DFT results

## orthorhombic ScGa4 in Imma
r2SCAN results
total magnetic moment per atom: 0.0 μ_B/atom

## tetragonal YRh8 in I4/mmm
PBE results
total magnetic moment per atom: 0.0 μ_B/atom